First-principles data

compound	space group	theory	VRH shear modulus G [GPa]	isotropic Young's modulus in the Voigt–Reuss–Hill (VRH) scheme [GPa]	ν_H	longitudinal sound velocity v_l (polycrystalline) [km/s]	transverse wave speed c_T in a polycrystalline solid [km/s]	θ_D from the mean sound velocity [K]
CuCd2GaTe4	Pmn21	PET-OMat-S (machine-learned potential)	16.90	44.53	0.317	3.351	1.733	181.9